hexagonal HfTe (P6₃mc, #186); RPA@r2SCAN; total-energy difference E − E_P6̄m2 523.0 meV/atom
HfSe (P63/mmc); SCAN (remark: doubtful: it includes the strain energy of another functional's geometry); total-energy difference E − E_P6̄m2 121.7 meV/atom